Simulation summary

GaSb (space group F-43m), interstitial Zn at the Sb core of the 90° Shockley partial, Burgers vector 1/6⟨112⟩, line along ⟨110⟩, glide plane (111), core structure: glide set, with the double-period reconstruction, one defect per 17.3 Å of line; HSE06 on r2SCAN geometries (remark: the same calculation in r2SCAN missed its lab check in Si; the core shifts or is rebuilt, so it depends on the defects' spacing; an electronic state is unsure); binding energy to the dislocation (positive if they attract, charge 0) 0.65 eV
a-InGaZnO (In:Ga:Zn = 4:1:1), Zn atom (bonded to 5 O; to 4 O without the defect; 3.07 Å from the defect) at an O vacancy with one H 4.1 Å away (charge -1; as H on metal; the missing O was bonded to 3 In and 1 Ga; the metals nearest to the vacant site are In at 1.6 Å, In at 1.7 Å, In at 2.5 Å, In at 3.3 Å and In at 3.4 Å); r2SCAN (remark: not checked against measurements; a learned potential made the glass; it may ionize in a larger cell; metals trap two of the electrons, and in HSE06 such forms are almost never as stable as charge +1; without the cell's charged background, about 0.2 eV higher per unit of positive charge; with the core hole its sign may differ); initial-state Zn 1s binding-energy shift (relative to its element's mean in the defect-free film) -0.47 eV; initial-state Zn 1s binding-energy shift (relative to the same atom without the defect) -0.37 eV
HfN/o-HfO$_2$/HfN stack in short circuit ((001)-oriented Pca2_1 film, Hf-terminated (111) electrodes), slab spanning 8 cation planes, NaCl-structure HfN constrained to the film's in-plane lattice, one domain, abrupt interfaces, P referenced to cubic fluorite and directed away from the interface where plane numbering starts; r2SCAN+rVV10 (remark: not checked against measurements; the electrode is strained by up to 5.8%); out-of-plane polar cation-anion offset in cation plane 2 0.30 Å; out-of-plane polar cation-anion offset in cation plane 3 0.31 Å; out-of-plane polar cation-anion offset in cation plane 4 0.31 Å; out-of-plane polar cation-anion offset in cation plane 5 0.31 Å; out-of-plane polar cation-anion offset in cation plane 6 0.32 Å; out-of-plane polar cation-anion offset in cation plane 7 0.32 Å
CuBe (space group Pm-3m), (100) surface, 16.0 Å slab, relaxed in the 1×1 cell, cut between atomic planes 1.34 Å apart, with Cu outermost on one side and Be on the other, on the side cut with Cu outermost, for the outermost Cu atom; r2SCAN; outward displacement from the bulk site -0.05 Å; lateral displacement from the bulk site 0.00 Å; Bader charge -0.75 e; shortest Cu-Be distance 2.283 Å
anatase TiO$_2$(101) without adsorbates, etch step NF3(g) → F (on 1 Ti) + F (on 2 Ti) + NF (on 1 O), which frees NOF, with the surface's Ti-O and Ti-O parted (NF3 breaking its N-F bond), cell area 1.16 nm²; ωB97M-V//r2SCAN+rVV10 (remark: not checked against measurements); adsorption energy before reaction (negative if bound) -0.43 eV; reaction energy (from the separated reactants to the product) -3.88 eV
reaction Si(CH3)(N(C(CH3)(NCH3))(CH3))* → SiN(C(CH3)(NCH3))(CH3)* + CH3* on Ni(111); harmonic transition-state theory on rev-vdW-DF2 (remark: this method missed its lab check on barriers); log10 of the forward rate constant in s⁻¹ (200 °C) 1.3; log10 of the forward rate constant in s⁻¹ (300 °C) 3.3; log10 of the forward rate constant in s⁻¹ (400 °C) 4.8; log10 of the backward rate constant in s⁻¹ (300 °C, per site at unit coverages) 5.9
Ni substituting for Sc at the Σ3 (112)[1-10] symmetric tilt grain boundary in L12 Al3Sc, 0.61 solute atoms per nm²; r2SCAN (remark: not checked against measurements); segregation energy from the same sort of site in bulk Al3Sc (negative if bound) (most stable site) -1.12 eV
a-In-Ga-O (cation ratio In:Ga = 1:2), O atom (bonded to 3 Ga at 1.84 to 1.98 Å), sample 7, generated by quenching, no defect introduced; LAK on r2SCAN geometries (remark: such values missed their lab check; a learned potential made the glass); quadrupole coupling C_Q of ¹⁷O 4.95 MHz
InP, vacancy-assisted diffusion of substitutional arsenic on phosphorus sites, path: the lowest for long-range travel, charge -1; r2SCAN; migration barrier 2.16 eV
cleavage of the Si-N bond in Si(NH$_2$)$_2$(OH)-N(SiH$_3$)$_2$ (Si3N4 cluster model) by aqueous F⁻ in the presence of NH$_4$⁺, 3 extra explicit H2O, [preassociated etchant] = 1 M, associative mechanism; PBE0-D3(BJ)/SMD//B3LYP-D4 (remark: this method missed its lab check; the change with temperature is unreliable; probably overstates the barrier, as another protonated group would leave first; ωB97M-V's Si-N barriers are far below those from measured etch rates); log10 of the Eyring rate per bond in s⁻¹ (80 °C, 1 mol/L of preassociated etchant) 2.6
adsorbate-free Mo(110), band of the bend of SiH bonded to three Mo (the lower in wavenumber of 2 such; one mode per cell) at the reacting site before the step SiH3* → SiH2* + H* (earlier: SiH4 dissociates at its bond to H), simulation cell of 1.1 nm²; PBEsol (remark: such values missed their lab check in r2SCAN+rVV10); harmonic wavenumber 486 cm-1
(110) surface of MgF$_2$, ligand transfer F* + B(CH3)3 → CH3* + BF(CH3)2, which hands CH3 to a top Mg atom (originally bonded to 5 F), cell area 1.58 nm²; rev-vdW-DF2//r2SCAN+rVV10 (remark: not checked against measurements; the product has a lower form); reaction energy (from the separated reactants to the separated products) 2.30 eV; desorption energy of the gaseous product 0.98 eV
rutile GeO$_2$, $\mathrm{Ga_{Ge}}$, spin magnetic moments of 1 and 0 μB in charge states 0 and -1, respectively; DD-r2SCAN; mass-weighted displacement ΔQ between the charge states (0/-1) 2.38 amu^½ Å; largest displacement of an atom between the charge states (0/-1) 0.18 Å
cubic BAs (space group No. 216), interstitial O at the core of the 30° Shockley partial dislocation with As core atoms, Burgers vector 1/6⟨112⟩, line along ⟨110⟩, glide plane (111), core structure: glide set, with its core atoms paired along the line, one defect per 13.5 Å of line; dielectric-dependent r2SCAN hybrid on r2SCAN geometries (remark: the same calculation in r2SCAN missed its lab check in Si); binding energy to the dislocation (positive if they attract, charge 0) 1.80 eV
OH⁻-mediated Ge–O bond cleavage in the GeF$_3$-OSi(OH)$_3$ cluster model of germanium silicate in aqueous solution, explicit solvation by 3 further H2O, 1 mol dm⁻³ etchant, by an associative mechanism; r2SCAN-D4/SMD//B3LYP-D4 (remark: this method missed its lab check; no saddle was found, so a constrained structure stands in for it); Gibbs energy of the first transition state relative to the separated reactants (Ge-O forms, 25 °C) -25.8 kJ/mol
bixbyite In2O3 (space group Ia-3), C on O's site next to Mo on In's site, in its lowest form at each charge; DD-r2SCAN (remark: its two charges lie on unlike sites or axes; not checked against measurements); transition level above valence band (+3/+1) 2.22 eV; pressure coefficient of the transition level's height above the valence band (+3/+1) -20 meV/GPa; pressure coefficient of the transition level's depth below the conduction band (+3/+1) 55 meV/GPa
a-InGaZnO (In:Ga:Zn = 3:1:1), In atom (with a share of the trapped electrons; neighbours O at 2.03, 2.26 and 2.30 Å; nearest metal Ga at 2.66 Å; 1.45 Å from the defect) at an O vacancy (charge 0; the missing O was bonded to 2 In and 1 Ga; nearest metals In at 1.4 Å, Ga at 1.8 Å, In at 2.9 Å, In at 3.3 Å and Zn at 3.5 Å); LAK on r2SCAN geometries (remark: such values missed their lab check, which had only other elements; a learned potential made the glass; includes a lasting rearrangement of the glass); quadrupole coupling C_Q of ¹¹⁵In -525 MHz; field-gradient asymmetry η 0.42
rearranged form of amorphous SiO2 with free OH, after adsorbing 4.1 HCl per nm², removal of one surface atom as H2O(g), 1.45 nm² cell; rev-vdW-DF2//r2SCAN+rVV10 (remark: not checked against measurements; a rebuilt layer, which a real surface needn't reach; an upper bound; one patch of a glass that a learned potential made); removal energy (at the easiest site found, with any ligands taken from the surface) 0.51 eV
amorphous Ga-Zn oxide (Ga:Zn = 1:2), Ga atom (bonded to 5 O at 1.85 to 2.06 Å), defect-free, quenched sample 5; LAK on r2SCAN geometries (remark: such values missed their lab check; a learned potential made the glass); quadrupole coupling C_Q of ⁷¹Ga 12.8 MHz
diamond cubic Si (space group Fd-3m), interstitial Cl, charge 0, spin 1/2, about C2 symmetry, nucleus: Si with 4 Si at 2.35 to 2.36 Å, 4.46 Å from the atom with the most spin, mean of 2 alike; DD-PBE0 on HSE06 geometries (remark: the cell is far too small for this state; sensitive to the k-mesh; rough, as it's sensitive to the k-mesh; the isotropic part lacks core polarization); isotropic ²⁹Si hyperfine coupling a -14.1 MHz; axial ²⁹Si hyperfine coupling b (A∥ = a + 2b) -0.31 MHz
arsenic substituted on a Si site at the CSL interface between C54-type TiSi$_2$(001) and N-terminated wurtzite AlN(000$\bar{1}$), lowest-energy site, 0.79 nm² per solute atom, 4:9 surface-cell supercell match, 0.1° in-plane twist, strain of 2.5% and 1.9% applied to AlN, a < b < c; r2SCAN (remark: an idealized interface, with no sites tried inside the AlN); shortest As-Ti distance from the solute 2.41 Å; shortest As-Si distance from the solute 2.62 Å; Bader charge of the As solute -1.06 e; Voronoi volume of the As solute 15.1 Å³
bare Rh(111), band of the antisymmetric C-H stretch of CH2 bonded to C and Zn (mixed with the antisymmetric C-H stretch of CH3 bonded to C; one mode per cell) at the reacting site after the step ZnEt2 → ZnEt* + Et*, 1.0 nm² cell; r2SCAN+rVV10 (remark: not checked against measurements; the product may have lower forms); infrared intensity (per cell, field normal to the surface) 0.2 km/mol
orthorhombic CaAu$_2$ (space group No. 74), (011)-oriented single crystal, current in the (011) plane at 90° to [100], completely diffuse boundary scattering at the surfaces; r2SCAN + a Boltzmann size-effect model (remark: not checked against measurements; its bulk resistivity comes from a calculation that missed its lab check); thin-film resistivity at 295 K (5 nm thick) 33.3 μΩ cm; thin-film resistivity at 295 K (10 nm thick) 24.2 μΩ cm; thin-film resistivity at 295 K (20 nm thick) 19.3 μΩ cm
InAl3P4 (space group P-43m), Mo on In's site, an ordered alloy, with the pure elements as reservoirs; r2SCAN with HSE06 band edges (remark: not checked against measurements); formation energy with Fermi level in mid gap 2.05 eV; most stable charge with Fermi level in mid gap 1 e